Computed values

Pca2_1 Hf0.5Zr0.5O2 (101) slab in vacuum (4 cation layers), polar along c, Hf and Zr ordered in alternate layers, positive face with 3 adsorbed H2O minus 1 H⁺, negative face with 3 adsorbed H2O plus 1 H⁺, all per 37 Å² by one-shot HSE06 on r²SCAN+rVV10 orbitals and geometries (remark: not checked against measurements; sensitive to the arrangement of H; the k-mesh can miss a band edge) => electron affinity (from the bulk band edge, polarization's positive face) 1.83 eV, electron affinity (from the bulk band edge, polarization's negative face) 0.70 eV
free-standing (100) slab of monoclinic (P21/c) HfO2 with 6 cation layers, uncapped, lattice free to relax in plane, pre-relaxation areas by r²SCAN+rVV10 (remark: not checked against measurements; the k-mesh can miss a band edge) => electron affinity (from the bulk band edge, mean of both faces) 3.38 eV
Pca2_1 ZrO2 (100) slab in vacuum (8 cation layers), polar along c, each face carrying 2 H2O per 26 Å² surface cell by HSE06 on r²SCAN+rVV10 geometries (remark: not checked against measurements; sensitive to the arrangement of H; the k-mesh can miss a band edge) => electron affinity (from the bulk band edge, mean of both faces) 1.53 eV